First-principles data

According to ωB97M-V/SMD//B3LYP-D4 with no outer waters, aqueous [Ge(C2H3NO2)(OH)4]²⁻ (octahedral, singlet, ligand bound by 1 O on N and 1 carbonyl O; ligand, in any protonation state: acetohydroxamate) has a Wiberg bond order from Ge to the ligand's O on N of 0.53, a Wiberg index for Ge bonding to the carbonyl O of the ligand of 0.42, a min. Ge–O(hydroxo) Wiberg bond order (WBO) of 0.55 and a max. WBI(Ge–OH) of 0.59.